DFT results

Within Boltzmann equation in PET-MAD, on a structure that the potential relaxed and DFT didn't, monoclinic TaSbO5 [C2/c, #15] (temperature: 300) is found to have a mean lattice thermal conductivity κL at 300 K (BTE, machine learning potential) of 5.70 W/(m·K), a κph at 300 K along the most thermally conductive direction, from the BTE using a machine learning potential (MLP) of 11.65 W/(m·K), a smallest principal value of the MLIP-based BTE lattice thermal conductivity tensor at 300 K of 2.06 W/(m·K), a ratio of maximum to minimum directional lattice thermal conductivity at 300 K from the Boltzmann transport equation with a machine learning interatomic potential of 5.65, an average lattice thermal conductivity without isotope scattering at 300 K from the Boltzmann transport equation with a machine-learned interatomic potential of 5.70 W/(m·K) and an avg. phonon linewidth/frequency (300 K, BTE, ML potential) of 4.70 %.
Within Boltzmann equation in PET-OMat, on a structure that the potential relaxed and DFT didn't, triclinic Cu3V2O8 (copper(II) orthovanadate) [P-1, #2] (temperature: 300) is found to have a mean lattice thermal conductivity κL at 300 K (BTE, machine learning potential) of 4.94 W/(m·K), an average lattice thermal conductivity without isotope scattering at 300 K from the Boltzmann transport equation with a machine-learned interatomic potential of 4.96 W/(m·K), an avg. phonon linewidth/frequency (300 K, BTE, ML potential) of 2.39 %, a κC/(κP + κC) at 300 K (phonon BTE, ML potential) of 7.26 %, a Γ_4ph/Γ_total of heat-carrying modes (300 K, BTE, ML potential) of 9.4 % and a phonon MFP at 50% of cumulative κL at 300 K from the Boltzmann transport equation with an MLIP of 23.8 nm.
Within Boltzmann equation in PET-MAD, on a structure that the potential relaxed and DFT didn't, cubic K2NaAlF6 (dipotassium sodium aluminum hexafluoride) [Fm-3m, #225] (temperature: 300) is found to have a mean lattice thermal conductivity κL at 300 K (BTE, machine learning potential) of 1.75 W/(m·K), a κph at 300 K along the most thermally conductive direction, from the BTE using a machine learning potential (MLP) of 1.75 W/(m·K), a smallest principal value of the MLIP-based BTE lattice thermal conductivity tensor at 300 K of 1.75 W/(m·K), a ratio of maximum to minimum directional lattice thermal conductivity at 300 K from the Boltzmann transport equation with a machine learning interatomic potential of 1.00, an average lattice thermal conductivity without isotope scattering at 300 K from the Boltzmann transport equation with a machine-learned interatomic potential of 1.75 W/(m·K) and an avg. phonon linewidth/frequency (300 K, BTE, ML potential) of 7.53 %.
Within Boltzmann equation in PET-MAD, on a structure that the potential relaxed and DFT didn't, LuYO2(O2) [Cm] (temperature: 300) is found to have a mean lattice thermal conductivity κL at 300 K (BTE, machine learning potential) of 12.68 W/(m·K), a κph at 300 K along the most thermally conductive direction, from the BTE using a machine learning potential (MLP) of 14.40 W/(m·K), a smallest principal value of the MLIP-based BTE lattice thermal conductivity tensor at 300 K of 9.92 W/(m·K), a ratio of maximum to minimum directional lattice thermal conductivity at 300 K from the Boltzmann transport equation with a machine learning interatomic potential of 1.45, an average lattice thermal conductivity without isotope scattering at 300 K from the Boltzmann transport equation with a machine-learned interatomic potential of 12.69 W/(m·K) and an avg. phonon linewidth/frequency (300 K, BTE, ML potential) of 1.41 %.
Within Boltzmann equation in PET-OMat, on a structure that the potential relaxed and DFT didn't, tetragonal SrCuF4 [I4/mcm, #140] (temperature: 300) (remark: without scattering by spins) is found to have a mean lattice thermal conductivity κL at 300 K (BTE, machine learning potential) of 3.60 W/(m·K), a κph at 300 K along the most thermally conductive direction, from the BTE using a machine learning potential (MLP) of 3.72 W/(m·K), a smallest principal value of the MLIP-based BTE lattice thermal conductivity tensor at 300 K of 3.55 W/(m·K), a ratio of maximum to minimum directional lattice thermal conductivity at 300 K from the Boltzmann transport equation with a machine learning interatomic potential of 1.05, an average lattice thermal conductivity without isotope scattering at 300 K from the Boltzmann transport equation with a machine-learned interatomic potential of 3.61 W/(m·K) and a phonon thermal conductivity along a at 300 K from the BTE with MLIP force constants of 3.55 W/(m·K).
chalcopyrite zinc germanium diphosphide [I-42d, #122] (temperature: 300) was studied in Boltzmann equation in PET-MAD, on a structure that the potential relaxed and DFT didn't, where its mean lattice thermal conductivity κL at 300 K (BTE, machine learning potential) equals 39.97 W/(m·K), its κph at 300 K along the most thermally conductive direction, from the BTE using a machine learning potential (MLP) equals 40.16 W/(m·K), its smallest principal value of the MLIP-based BTE lattice thermal conductivity tensor at 300 K equals 39.60 W/(m·K), its ratio of maximum to minimum directional lattice thermal conductivity at 300 K from the Boltzmann transport equation with a machine learning interatomic potential equals 1.01, its average lattice thermal conductivity without isotope scattering at 300 K from the Boltzmann transport equation with a machine-learned interatomic potential equals 43.61 W/(m·K) and its avg. phonon linewidth/frequency (300 K, BTE, ML potential) equals 0.82 %. Experimentally, it has a thermal conductivity of 35 W/(m K) (chalcopyrite, single crystal).
Within Boltzmann equation in PET-MAD, on a structure that the potential relaxed and DFT didn't, trigonal CaMg2F6 [P-31m, #162] (temperature: 300) is found to have a mean lattice thermal conductivity κL at 300 K (BTE, machine learning potential) of 8.29 W/(m·K), a κph at 300 K along the most thermally conductive direction, from the BTE using a machine learning potential (MLP) of 9.25 W/(m·K), a smallest principal value of the MLIP-based BTE lattice thermal conductivity tensor at 300 K of 6.38 W/(m·K), a ratio of maximum to minimum directional lattice thermal conductivity at 300 K from the Boltzmann transport equation with a machine learning interatomic potential of 1.45, an average lattice thermal conductivity without isotope scattering at 300 K from the Boltzmann transport equation with a machine-learned interatomic potential of 8.35 W/(m·K) and an avg. phonon linewidth/frequency (300 K, BTE, ML potential) of 1.58 %.
Within Boltzmann equation in PET-MAD, on a structure that the potential relaxed and DFT didn't, ZnIn2SnSb4 [I-42m] (temperature: 300, grain: 20) (remark: without scattering by electrons) is found to have a mean lattice thermal conductivity κL at 300 K (BTE, machine learning potential) of 11.68 W/(m·K), a κph at 300 K along the most thermally conductive direction, from the BTE using a machine learning potential (MLP) of 11.77 W/(m·K), a smallest principal value of the MLIP-based BTE lattice thermal conductivity tensor at 300 K of 11.49 W/(m·K), a ratio of maximum to minimum directional lattice thermal conductivity at 300 K from the Boltzmann transport equation with a machine learning interatomic potential of 1.02, an average lattice thermal conductivity without isotope scattering at 300 K from the Boltzmann transport equation with a machine-learned interatomic potential of 11.81 W/(m·K) and a phonon thermal conductivity along a at 300 K from the BTE with MLIP force constants of 11.77 W/(m·K).
Within Boltzmann equation in PET-OMAD, on a structure that the potential relaxed and DFT didn't, tetragonal GeS2 (germanium disulphide) [I-42d, #122] (temperature: 300) is found to have a mean lattice thermal conductivity κL at 300 K (BTE, machine learning potential) of 4.10 W/(m·K), a κph at 300 K along the most thermally conductive direction, from the BTE using a machine learning potential (MLP) of 5.07 W/(m·K), a smallest principal value of the MLIP-based BTE lattice thermal conductivity tensor at 300 K of 3.62 W/(m·K), a ratio of maximum to minimum directional lattice thermal conductivity at 300 K from the Boltzmann transport equation with a machine learning interatomic potential of 1.40, an average lattice thermal conductivity without isotope scattering at 300 K from the Boltzmann transport equation with a machine-learned interatomic potential of 4.20 W/(m·K) and an avg. phonon linewidth/frequency (300 K, BTE, ML potential) of 0.95 %.
Ag2Ga2SeS3 [C2] (temperature: 300) was studied in Boltzmann equation in PET-MAD, on a structure that the potential relaxed and DFT didn't, where its mean lattice thermal conductivity κL at 300 K (BTE, machine learning potential) equals 0.646 W/(m·K), its κph at 300 K along the most thermally conductive direction, from the BTE using a machine learning potential (MLP) equals 0.69 W/(m·K), its smallest principal value of the MLIP-based BTE lattice thermal conductivity tensor at 300 K equals 0.58 W/(m·K), its ratio of maximum to minimum directional lattice thermal conductivity at 300 K from the Boltzmann transport equation with a machine learning interatomic potential equals 1.18, its average lattice thermal conductivity without isotope scattering at 300 K from the Boltzmann transport equation with a machine-learned interatomic potential equals 0.65 W/(m·K) and its avg. phonon linewidth/frequency (300 K, BTE, ML potential) equals 4.89 %.
Hf2O(AsO4)2 [C2/m] (temperature: 300) was studied in Boltzmann equation in PET-MAD, on a structure that the potential relaxed and DFT didn't, where its mean lattice thermal conductivity κL at 300 K (BTE, machine learning potential) equals 3.65 W/(m·K), its κph at 300 K along the most thermally conductive direction, from the BTE using a machine learning potential (MLP) equals 5.08 W/(m·K), its smallest principal value of the MLIP-based BTE lattice thermal conductivity tensor at 300 K equals 2.18 W/(m·K), its ratio of maximum to minimum directional lattice thermal conductivity at 300 K from the Boltzmann transport equation with a machine learning interatomic potential equals 2.34, its average lattice thermal conductivity without isotope scattering at 300 K from the Boltzmann transport equation with a machine-learned interatomic potential equals 3.65 W/(m·K) and its avg. phonon linewidth/frequency (300 K, BTE, ML potential) equals 2.66 %.
Within Boltzmann equation in PET-OMat, on a structure that the potential relaxed and DFT didn't, rhombohedral Bi2CuFeO6 [R3, #146] (temperature: 300) (remark: without scattering by spins) is found to have a mean lattice thermal conductivity κL at 300 K (BTE, machine learning potential) of 3.43 W/(m·K), a κph at 300 K along the most thermally conductive direction, from the BTE using a machine learning potential (MLP) of 3.43 W/(m·K), a smallest principal value of the MLIP-based BTE lattice thermal conductivity tensor at 300 K of 3.43 W/(m·K), a ratio of maximum to minimum directional lattice thermal conductivity at 300 K from the Boltzmann transport equation with a machine learning interatomic potential of 1.00, an average lattice thermal conductivity without isotope scattering at 300 K from the Boltzmann transport equation with a machine-learned interatomic potential of 3.43 W/(m·K) and a phonon thermal conductivity along a at 300 K from the BTE with MLIP force constants of 3.43 W/(m·K).
orthorhombic Be2PN3 [Cmc2_1, #36] (temperature: 300) was studied in Boltzmann equation in PET-MAD, on a structure that the potential relaxed and DFT didn't, where its mean lattice thermal conductivity κL at 300 K (BTE, machine learning potential) equals 111.15 W/(m·K), its κph at 300 K along the most thermally conductive direction, from the BTE using a machine learning potential (MLP) equals 136.27 W/(m·K), its smallest principal value of the MLIP-based BTE lattice thermal conductivity tensor at 300 K equals 87.87 W/(m·K), its ratio of maximum to minimum directional lattice thermal conductivity at 300 K from the Boltzmann transport equation with a machine learning interatomic potential equals 1.55, its average lattice thermal conductivity without isotope scattering at 300 K from the Boltzmann transport equation with a machine-learned interatomic potential equals 111.34 W/(m·K) and its avg. phonon linewidth/frequency (300 K, BTE, ML potential) equals 0.21 %.
Cd4ZnTe5 [I-4] (temperature: 300, grain: 20) was studied in Boltzmann equation in PET-MAD, on a structure that the potential relaxed and DFT didn't, where its mean lattice thermal conductivity κL at 300 K (BTE, machine learning potential) equals 4.52 W/(m·K), its κph at 300 K along the most thermally conductive direction, from the BTE using a machine learning potential (MLP) equals 4.64 W/(m·K), its smallest principal value of the MLIP-based BTE lattice thermal conductivity tensor at 300 K equals 4.27 W/(m·K), its ratio of maximum to minimum directional lattice thermal conductivity at 300 K from the Boltzmann transport equation with a machine learning interatomic potential equals 1.09, its average lattice thermal conductivity without isotope scattering at 300 K from the Boltzmann transport equation with a machine-learned interatomic potential equals 4.56 W/(m·K) and its avg. phonon linewidth/frequency (300 K, BTE, ML potential) equals 2.03 %.
Within Boltzmann equation in PET-MAD, on a structure that the potential relaxed and DFT didn't, tetragonal MgGa2O4 (magnesium gallium oxide) [P4_122, #91] (temperature: 300, grain: 50) is found to have a mean lattice thermal conductivity κL at 300 K (BTE, machine learning potential) of 25.27 W/(m·K), a κph at 300 K along the most thermally conductive direction, from the BTE using a machine learning potential (MLP) of 26.24 W/(m·K), a smallest principal value of the MLIP-based BTE lattice thermal conductivity tensor at 300 K of 24.78 W/(m·K), a ratio of maximum to minimum directional lattice thermal conductivity at 300 K from the Boltzmann transport equation with a machine learning interatomic potential of 1.06, an average lattice thermal conductivity without isotope scattering at 300 K from the Boltzmann transport equation with a machine-learned interatomic potential of 25.60 W/(m·K) and an avg. phonon linewidth/frequency (300 K, BTE, ML potential) of 0.94 %. When MgGa2O4 (spinel, Fd-3m) is measured, the thermal conductivity is 16.26 W/(m K) (single crystal, 298 K).
Within Boltzmann equation in PET-MAD, on a structure that the potential relaxed and DFT didn't, orthorhombic K2SrCdSb2 [Pmc2_1, #26] (temperature: 300) is found to have a mean lattice thermal conductivity κL at 300 K (BTE, machine learning potential) of 0.79 W/(m·K), a κph at 300 K along the most thermally conductive direction, from the BTE using a machine learning potential (MLP) of 1.02 W/(m·K), a smallest principal value of the MLIP-based BTE lattice thermal conductivity tensor at 300 K of 0.56 W/(m·K), a ratio of maximum to minimum directional lattice thermal conductivity at 300 K from the Boltzmann transport equation with a machine learning interatomic potential of 1.83, an average lattice thermal conductivity without isotope scattering at 300 K from the Boltzmann transport equation with a machine-learned interatomic potential of 0.79 W/(m·K) and an avg. phonon linewidth/frequency (300 K, BTE, ML potential) of 2.82 %.
cubic ZnTe (zinc telluride) [F-43m, #216] (temperature: 300, grain: 20) was studied in Boltzmann equation in PET-MAD, on a structure that the potential relaxed and DFT didn't, where its mean lattice thermal conductivity κL at 300 K (BTE, machine learning potential) equals 28.19 W/(m·K), its κph at 300 K along the most thermally conductive direction, from the BTE using a machine learning potential (MLP) equals 28.19 W/(m·K), its smallest principal value of the MLIP-based BTE lattice thermal conductivity tensor at 300 K equals 28.19 W/(m·K), its ratio of maximum to minimum directional lattice thermal conductivity at 300 K from the Boltzmann transport equation with a machine learning interatomic potential equals 1.00, its average lattice thermal conductivity without isotope scattering at 300 K from the Boltzmann transport equation with a machine-learned interatomic potential equals 29.56 W/(m·K) and its avg. phonon linewidth/frequency (300 K, BTE, ML potential) equals 0.94 %. When it is measured, the thermal conductivity is 0.18 W/(cm K), or 18 W/(m K) (300 K, lattice part).
ZnGa2Te4 [I-4] (temperature: 300) was studied in Boltzmann equation in PET-MAD, on a structure that the potential relaxed and DFT didn't, where its mean lattice thermal conductivity κL at 300 K (BTE, machine learning potential) equals 6.13 W/(m·K), its κph at 300 K along the most thermally conductive direction, from the BTE using a machine learning potential (MLP) equals 6.80 W/(m·K), its smallest principal value of the MLIP-based BTE lattice thermal conductivity tensor at 300 K equals 5.79 W/(m·K), its ratio of maximum to minimum directional lattice thermal conductivity at 300 K from the Boltzmann transport equation with a machine learning interatomic potential equals 1.17, its average lattice thermal conductivity without isotope scattering at 300 K from the Boltzmann transport equation with a machine-learned interatomic potential equals 6.30 W/(m·K) and its avg. phonon linewidth/frequency (300 K, BTE, ML potential) equals 0.80 %.
Within Boltzmann equation in PET-OMat, on a structure that the potential relaxed and DFT didn't, trigonal Ca2VO3 [P-3m1, #164] (temperature: 300) is found to have a mean lattice thermal conductivity κL at 300 K (BTE, machine learning potential) of 18.40 W/(m·K), a κph at 300 K along the most thermally conductive direction, from the BTE using a machine learning potential (MLP) of 20.60 W/(m·K), a smallest principal value of the MLIP-based BTE lattice thermal conductivity tensor at 300 K of 14.02 W/(m·K), a ratio of maximum to minimum directional lattice thermal conductivity at 300 K from the Boltzmann transport equation with a machine learning interatomic potential of 1.47, an average lattice thermal conductivity without isotope scattering at 300 K from the Boltzmann transport equation with a machine-learned interatomic potential of 18.92 W/(m·K) and an avg. phonon linewidth/frequency (300 K, BTE, ML potential) of 1.07 %.
monoclinic Nd2MnPdO6 [P2_1/c, #14] (temperature: 300) was studied in Boltzmann equation in PET-OMat, on a structure that the potential relaxed and DFT didn't (remark: without scattering by spins), where its mean lattice thermal conductivity κL at 300 K (BTE, machine learning potential) equals 3.79 W/(m·K), its κph at 300 K along the most thermally conductive direction, from the BTE using a machine learning potential (MLP) equals 3.89 W/(m·K), its smallest principal value of the MLIP-based BTE lattice thermal conductivity tensor at 300 K equals 3.66 W/(m·K), its ratio of maximum to minimum directional lattice thermal conductivity at 300 K from the Boltzmann transport equation with a machine learning interatomic potential equals 1.06, its average lattice thermal conductivity without isotope scattering at 300 K from the Boltzmann transport equation with a machine-learned interatomic potential equals 3.82 W/(m·K) and its phonon thermal conductivity along a at 300 K from the BTE with MLIP force constants equals 3.87 W/(m·K).
Y3In2Ga3O12 garnet (temperature: 300) was studied in Boltzmann equation in PET-MAD, on a structure that the potential relaxed and DFT didn't, where its mean lattice thermal conductivity κL at 300 K (BTE, machine learning potential) equals 6.02 W/(m·K), its κph at 300 K along the most thermally conductive direction, from the BTE using a machine learning potential (MLP) equals 6.02 W/(m·K), its smallest principal value of the MLIP-based BTE lattice thermal conductivity tensor at 300 K equals 6.02 W/(m·K), its ratio of maximum to minimum directional lattice thermal conductivity at 300 K from the Boltzmann transport equation with a machine learning interatomic potential equals 1.00, its average lattice thermal conductivity without isotope scattering at 300 K from the Boltzmann transport equation with a machine-learned interatomic potential equals 6.03 W/(m·K) and its avg. phonon linewidth/frequency (300 K, BTE, ML potential) equals 1.72 %.
Within Boltzmann equation in PET-MAD, on a structure that the potential relaxed and DFT didn't, monoclinic Ca2BN [C2/m, #12] (temperature: 300) (remark: without scattering by electrons; metallic, and in good metals electrons carry most of the heat; the lattice part leaves out scattering by electrons, so may be too high) is found to have a mean lattice thermal conductivity κL at 300 K (BTE, machine learning potential) of 6.24 W/(m·K), a κph at 300 K along the most thermally conductive direction, from the BTE using a machine learning potential (MLP) of 8.70 W/(m·K), a smallest principal value of the MLIP-based BTE lattice thermal conductivity tensor at 300 K of 1.94 W/(m·K), a ratio of maximum to minimum directional lattice thermal conductivity at 300 K from the Boltzmann transport equation with a machine learning interatomic potential of 4.47, an average lattice thermal conductivity without isotope scattering at 300 K from the Boltzmann transport equation with a machine-learned interatomic potential of 6.34 W/(m·K) and a phonon thermal conductivity along a at 300 K from the BTE with MLIP force constants of 2.00 W/(m·K).
Within Boltzmann equation in PET-MAD, on a structure that the potential relaxed and DFT didn't, tetragonal ZnInGaTe4 [I-4, #82] (temperature: 300) is found to have a mean lattice thermal conductivity κL at 300 K (BTE, machine learning potential) of 4.80 W/(m·K), a κph at 300 K along the most thermally conductive direction, from the BTE using a machine learning potential (MLP) of 4.98 W/(m·K), a smallest principal value of the MLIP-based BTE lattice thermal conductivity tensor at 300 K of 4.46 W/(m·K), a ratio of maximum to minimum directional lattice thermal conductivity at 300 K from the Boltzmann transport equation with a machine learning interatomic potential of 1.12, an average lattice thermal conductivity without isotope scattering at 300 K from the Boltzmann transport equation with a machine-learned interatomic potential of 4.90 W/(m·K) and an avg. phonon linewidth/frequency (300 K, BTE, ML potential) of 0.90 %.
beta-Ge3N4 [P63/m] (temperature: 300) was studied in Boltzmann equation in PET-MAD, on a structure that the potential relaxed and DFT didn't, where its mean lattice thermal conductivity κL at 300 K (BTE, machine learning potential) equals 55.67 W/(m·K), its κph at 300 K along the most thermally conductive direction, from the BTE using a machine learning potential (MLP) equals 97.90 W/(m·K), its smallest principal value of the MLIP-based BTE lattice thermal conductivity tensor at 300 K equals 34.55 W/(m·K), its ratio of maximum to minimum directional lattice thermal conductivity at 300 K from the Boltzmann transport equation with a machine learning interatomic potential equals 2.83, its average lattice thermal conductivity without isotope scattering at 300 K from the Boltzmann transport equation with a machine-learned interatomic potential equals 64.73 W/(m·K) and its avg. phonon linewidth/frequency (300 K, BTE, ML potential) equals 0.22 %.
tetragonal BaCa3SiN4 [I4_1/a, #88] (temperature: 300) was studied in Boltzmann equation in PET-MAD, on a structure that the potential relaxed and DFT didn't, where its mean lattice thermal conductivity κL at 300 K (BTE, machine learning potential) equals 1.24 W/(m·K), its κph at 300 K along the most thermally conductive direction, from the BTE using a machine learning potential (MLP) equals 1.37 W/(m·K), its smallest principal value of the MLIP-based BTE lattice thermal conductivity tensor at 300 K equals 1.18 W/(m·K), its ratio of maximum to minimum directional lattice thermal conductivity at 300 K from the Boltzmann transport equation with a machine learning interatomic potential equals 1.16, its average lattice thermal conductivity without isotope scattering at 300 K from the Boltzmann transport equation with a machine-learned interatomic potential equals 1.24 W/(m·K) and its avg. phonon linewidth/frequency (300 K, BTE, ML potential) equals 2.47 %.
Within Boltzmann equation in PET-MAD, on a structure that the potential relaxed and DFT didn't, monoclinic SrSiO3 (strontium metasilicate) [C2/c, #15] (temperature: 300) is found to have a mean lattice thermal conductivity κL at 300 K (BTE, machine learning potential) of 2.53 W/(m·K), a κph at 300 K along the most thermally conductive direction, from the BTE using a machine learning potential (MLP) of 2.79 W/(m·K), a smallest principal value of the MLIP-based BTE lattice thermal conductivity tensor at 300 K of 2.39 W/(m·K), a ratio of maximum to minimum directional lattice thermal conductivity at 300 K from the Boltzmann transport equation with a machine learning interatomic potential of 1.17, an average lattice thermal conductivity without isotope scattering at 300 K from the Boltzmann transport equation with a machine-learned interatomic potential of 2.54 W/(m·K) and an avg. phonon linewidth/frequency (300 K, BTE, ML potential) of 2.25 %.
Within Boltzmann equation in PET-MAD, on a structure that the potential relaxed and DFT didn't, monoclinic Hg2Ge2AsP3 [C2, #5] (temperature: 300) (remark: without scattering by electrons) is found to have a mean lattice thermal conductivity κL at 300 K (BTE, machine learning potential) of 3.42 W/(m·K) and an average lattice thermal conductivity without isotope scattering at 300 K from the Boltzmann transport equation with a machine-learned interatomic potential of 3.46 W/(m·K).
Within Boltzmann equation in PET-OMat, on a structure that the potential relaxed and DFT didn't, rhombohedral Gd3YO6 [R-3, #148] (temperature: 300) (remark: without scattering by spins) is found to have a mean lattice thermal conductivity κL at 300 K (BTE, machine learning potential) of 7.56 W/(m·K), a κph at 300 K along the most thermally conductive direction, from the BTE using a machine learning potential (MLP) of 7.74 W/(m·K), a smallest principal value of the MLIP-based BTE lattice thermal conductivity tensor at 300 K of 7.20 W/(m·K), a ratio of maximum to minimum directional lattice thermal conductivity at 300 K from the Boltzmann transport equation with a machine learning interatomic potential of 1.08, an average lattice thermal conductivity without isotope scattering at 300 K from the Boltzmann transport equation with a machine-learned interatomic potential of 7.59 W/(m·K) and a phonon thermal conductivity along a at 300 K from the BTE with MLIP force constants of 7.74 W/(m·K).
Within Boltzmann equation in PET-MAD, on a structure that the potential relaxed and DFT didn't, rhombohedral Sr3B2O6 [R-3c, #167] (temperature: 300) is found to have a mean lattice thermal conductivity κL at 300 K (BTE, machine learning potential) of 1.24 W/(m·K), a κph at 300 K along the most thermally conductive direction, from the BTE using a machine learning potential (MLP) of 1.30 W/(m·K), a smallest principal value of the MLIP-based BTE lattice thermal conductivity tensor at 300 K of 1.11 W/(m·K), a ratio of maximum to minimum directional lattice thermal conductivity at 300 K from the Boltzmann transport equation with a machine learning interatomic potential of 1.18, an average lattice thermal conductivity without isotope scattering at 300 K from the Boltzmann transport equation with a machine-learned interatomic potential of 1.29 W/(m·K) and an avg. phonon linewidth/frequency (300 K, BTE, ML potential) of 5.88 %.
triclinic CuV2O6 (copper(II) metavanadate) [P-1, #2] (temperature: 300) was studied in Boltzmann equation in PET-OMat, on a structure that the potential relaxed and DFT didn't, where its mean lattice thermal conductivity κL at 300 K (BTE, machine learning potential) equals 3.90 W/(m·K), its κph at 300 K along the most thermally conductive direction, from the BTE using a machine learning potential (MLP) equals 5.43 W/(m·K), its smallest principal value of the MLIP-based BTE lattice thermal conductivity tensor at 300 K equals 2.21 W/(m·K), its ratio of maximum to minimum directional lattice thermal conductivity at 300 K from the Boltzmann transport equation with a machine learning interatomic potential equals 2.46, its average lattice thermal conductivity without isotope scattering at 300 K from the Boltzmann transport equation with a machine-learned interatomic potential equals 3.91 W/(m·K) and its avg. phonon linewidth/frequency (300 K, BTE, ML potential) equals 3.14 %.
Within Boltzmann equation in PET-MAD, on a structure that the potential relaxed and DFT didn't, tetragonal AgIn2AsS2 [I-4m2, #119] (temperature: 300) is found to have a mean lattice thermal conductivity κL at 300 K (BTE, machine learning potential) of 1.02 W/(m·K), a κph at 300 K along the most thermally conductive direction, from the BTE using a machine learning potential (MLP) of 1.29 W/(m·K), a smallest principal value of the MLIP-based BTE lattice thermal conductivity tensor at 300 K of 0.49 W/(m·K), a ratio of maximum to minimum directional lattice thermal conductivity at 300 K from the Boltzmann transport equation with a machine learning interatomic potential of 2.63, an average lattice thermal conductivity without isotope scattering at 300 K from the Boltzmann transport equation with a machine-learned interatomic potential of 1.02 W/(m·K) and an avg. phonon linewidth/frequency (300 K, BTE, ML potential) of 4.67 %.
orthorhombic SnO2 (tin(IV) oxide) [Pbcn, #60] (temperature: 300, grain: 20) was studied in Boltzmann equation in PET-MAD, on a structure that the potential relaxed and DFT didn't, where its mean lattice thermal conductivity κL at 300 K (BTE, machine learning potential) equals 27.71 W/(m·K), its κph at 300 K along the most thermally conductive direction, from the BTE using a machine learning potential (MLP) equals 31.12 W/(m·K), its smallest principal value of the MLIP-based BTE lattice thermal conductivity tensor at 300 K equals 24.49 W/(m·K), its ratio of maximum to minimum directional lattice thermal conductivity at 300 K from the Boltzmann transport equation with a machine learning interatomic potential equals 1.27, its average lattice thermal conductivity without isotope scattering at 300 K from the Boltzmann transport equation with a machine-learned interatomic potential equals 28.81 W/(m·K) and its avg. phonon linewidth/frequency (300 K, BTE, ML potential) equals 0.69 %. Experiment gives SnO2 (P42/mnm) a thermal conductivity of 0.295 W/(cm K), or 29.5 W/(m K) (ceramic, 314.6 K, 98 wt% SnO2, bulk density 6.62 g/cm3).